First-principles data

Ti5GeSb3 [P63/mcm] was studied in PBEsol, where its heat of formation equals -0.66 eV atom⁻¹.
Mg12Zn3NbTe16 [I-42m] was studied in HSE06, where its theoretical bandgap equals 1.06 eV.
Ba5Ta2O9I2 [P63/mmc] was studied in r2SCAN, where its heat of formation equals -3.08 eV atom⁻¹.
Within r2SCAN, Pt4Zn3Al [P4/mmm] is found to have a theoretical bandgap of 0.00 eV.
Within r2SCAN, BeSc2GeS6 [P21/c] is found to have a K0 of 39 GPa.
Within r2SCAN, WMoO6 [P21] is found to have a mass per unit volume of 5.84 g cm⁻³, a formation energy with respect to competing phases of 1 meV atom⁻¹ and an energy of cohesion of 6.02 eV atom⁻¹.
Within r2SCAN, Pb4Ru4O13 [F-43m] is found to have a maximum atomic magnetic moment μ_max of 1.06 μ_B, a μ0M of 0.00 T, an unsigned degree of spin polarisation at EF of 0.00 % and a ferromagnetic stabilization energy relative to the lowest competing magnetic order of -131 meV per magnetic atom.
Within r2SCAN, Cu2SiSe2S [Cc] is found to have a heat of formation of -0.40 eV atom⁻¹.
Re7OsAl8Si8 [I4mm] was studied in r2SCAN, where its V/N equals 13.4 Å3/atom.
Cs2ZnGeSe4 [I-42m] was studied in HSE06+D3, where its theoretical minimum direct energy gap equals 3.11 eV, its bandgap calculated with spin–orbit coupling (SOC) equals 2.57 eV, its mass per unit volume equals 5.11 g cm⁻³ and its formation energy with respect to competing phases equals 32 meV atom⁻¹.
Within PBEsol, La6Cu7GaO14 [R-3] is found to have a heat of formation of -2.12 eV atom⁻¹.
Within r2SCAN, Ag3Nb4S8 [P63mc] is found to have a rigidity modulus of 36 GPa and a Young modulus of 95 GPa.
Hf4Nb8InSi12Sb8Te4 [Cmmm] was studied in r2SCAN+rVV10, where its rigidity modulus equals 55 GPa and its Young modulus equals 133 GPa.
Within r2SCAN+U, scaled to measurement, zinc metatitanate [Imma] is found to have a Mn²⁺ luminescence energy from r2SCAN+U of 2.38 eV.
Within r2SCAN, titanium phosphide [R-3m] (nonmagnetic calculation) is found to have a heat of formation of -1.28 eV atom⁻¹. Experiment gives TiP (hexagonal, P63/mmc) a formation enthalpy of -283 kJ/mol (298 K).
Within r2SCAN, AgAu3Sc4O8 [R-3m] is found to have a heat of formation of -2.46 eV atom⁻¹.